At the PET-OMat-S (machine-learned potential) level, Al2AsP in P-4m2 shows an E_mix (ref. AlP and AlAs, both F-43m) of 6.664 meV per atom.